Calculated properties

1. TiSi2 [No. 70], antisite disorder, degree of long-range order η = 0.51, 1 for perfect order, 0 for a random alloy: DFT-PBEsol (remark: the lattice partly rebuilt itself on relaxing; a cell changed shape, which a film might not allow; not fully relaxed) typical distance from Ti to the nearest Ti 2.83 Å, typical distance from Ti to the nearest Si 2.53 Å, typical distance from Si to the nearest Si 2.45 Å